Calculations on the reaction CHCHCCHCHCC* → CHCHCCHCH* + C2* on Al-terminated NiAl(100) with r2SCAN+rVV10//rev-vdW-DF2 (remark: the same calculation in rev-vdW-DF2 missed its lab check) yield a forward barrier Ea,fwd, referenced to the adsorbed reactant of 1.27 eV.